## IrNi14Ga in Amm2, neutral Ni vacancy (site 6 of 7), 48-atom cell, from the pure elements
PET-OMat-S (machine-learned potential) results
energy of formation: 1.16 eV

## Hf₃FeCo₂ in P-3m1, neutral Hf on the Co site (Hf_Co) (site 2 of 3), 36-atom supercell, referenced to the pure elements
r²SCAN+rVV10 results
remark: doubtful: it includes the strain energy of another functional's geometry
energy of formation: 3.05 eV

## MoMnGaC in P6₃mc, neutral Mo vacancy (V_Mo), 32-atom supercell, referenced to the pure elements
PBEsol results
energy of formation: 2.17 eV

## ordered Sn₀.₆Ge₀.₂Si₀.₂ in Cm, neutral Sn vacancy (V_Sn) (site 3 of 6), 30-atom supercell, referenced to the pure elements
r²SCAN results
remark: doubtful
energy of formation: 2.55 eV

## RbIO₂F₂ in Pca2₁, neutral O vacancy (V_O) (2-fold site), 24-atom supercell, referenced to the pure elements
r²SCAN+D3(BJ)-ATM results
energy of formation: 1.61 eV

## Mg5Zn3O8 in Pm, neutral O vacancy (site 6 of 8), 32-atom cell, from the pure elements
MACE-MPA-0 (machine-learned potential) results
energy of formation: 5.68 eV

## Ca₂YCu₉ in C2/m, neutral Ca vacancy (V_Ca), 36-atom supercell, referenced to the pure elements
r²SCAN+SOC results
remark: doubtful: it includes the strain energy of another functional's geometry
energy of formation: 0.85 eV

## ordered Ge₀.₅Si₃Sn₀.₅C₃ in Cm, neutral Si vacancy (V_Si) (site 4 of 6), 42-atom supercell, referenced to the pure elements
MACE-MPA-0 (machine-learned potential) results
energy of formation: 3.77 eV

## MgLa₂Rh₄Si₃ in P-4m2, neutral Si vacancy (V_Si) (5-fold site), 30-atom supercell, referenced to the pure elements
r²SCAN results
energy of formation: 3.26 eV

## AgIn5S4Se4 in P-42m, neutral S-on-Se antisite, 28-atom cell, from the pure elements
r²SCAN+D3(BJ)-ATM results
energy of formation: -0.18 eV

## Nb₆RhAu in Pm-3, neutral Au vacancy (V_Au), 32-atom supercell, referenced to the pure elements
PBEsol results
energy of formation: 3.72 eV

## ordered In₀.₂₅Ga₀.₇₅As₀.₇₅Sb₀.₂₅ in R3m, neutral In vacancy (V_In), 32-atom supercell, referenced to the pure elements
r²SCAN results
energy of formation: 0.95 eV

## ordered Si₀.₅Ge₀.₂₅Sn₀.₂₅ in I2₁2₁2₁, neutral Sn vacancy (V_Sn), 32-atom supercell, referenced to the pure elements
r²SCAN-L results
remark: doubtful: it includes the strain energy of another functional's geometry
energy of formation: 3.03 eV

## ScNi₈Au₃ in R3m, neutral Ni vacancy (V_Ni) (site 2 of 4), 36-atom supercell, referenced to the pure elements
PET-OMat-S (machine-learned potential) results
energy of formation: 1.08 eV

## Ti2WTa2C5 in R3m, neutral C interstitial, 40-atom cell, from the pure elements
PBEsol results
energy of formation: 5.01 eV

## In7AlPAs7 in Pmm2, neutral In vacancy (site 5 of 7), 32-atom cell, from the pure elements
MS1 results
remark: doubtful: it includes the strain energy of another functional's geometry
energy of formation: 4.13 eV